Simulation summary

| Crystal | Space group | System | Method | Remark | Fermi contact hyperfine constant of ⁷⁵As [MHz] | ⁷⁵As anisotropic hyperfine constant b (A∥ = a + 2b) [MHz] |
|---|---|---|---|---|---|---|
| zinc-blende GaAs | F-43m | Te on As's site next to a vacancy of Ga, charge 0, spin 1, about C3v symmetry, nucleus: As with 3 Ga at 2.44 to 2.46 Å, with the most spin, mean of 3 alike | HSE06 | the ground state is unsure; probably depends on the cell's size; the isotropic part lacks core polarization; in a test radical the isotropic part was over 25% off the all-electron value | 183 | 59.4 |